{"compound": "V2Rh", "space_group": "C2/m", "method": "DFT-r2SCAN", "DOS within ~0.4 eV of EF [states/eV per atom]": 0.973}
{"compound": "Zr2CuAsP", "space_group": "P3m1, trigonal", "system": "superlattice with a 4 + 4 repeat", "method": "DFT-HSE06", "remark": "doubtful: the average over energy may be far from the value at the Fermi level itself, and can even change the other way", "DOS within ~0.4 eV of EF [states/eV per atom]": 0.374}
{"compound": "Zr-Ta-V compound ZrTaV4", "space_group": "F-43m, cubic", "system": "superlattice with a 1 + 1 repeat", "method": "PET-MAD-S 1.6 (machine-learned potential)", "formation enthalpy [eV/atom]": -0.01}
{"compound": "Hf-Sn compound Hf3Sn", "space_group": "Pm-3n, cubic", "method": "DFT-PBEsol", "formation enthalpy [eV/atom]": -0.27}
{"compound": "MgSiAsP", "space_group": "I212121, orthorhombic", "system": "superlattice with a 1 + 1 repeat", "method": "SCAN+rVV10", "me* [m₀]": 0.34}
{"compound": "Mn2SSe2", "system": "two-dimensional (2D) nanosheet, two monolayers stacked with a 180° twist, selenium above sulfur", "method": "DFT-HSE06", "magnetization M [μB/atom]": 1.60}
{"compound": "B2 ScPd", "method": "DFT (LDA)", "DOS within ~0.4 eV of EF [states/eV per atom]": 0.730}
{"compound": "ZrTiTe4", "space_group": "P2/m", "method": "rev-vdW-DF2", "formation enthalpy [eV/atom]": -0.80}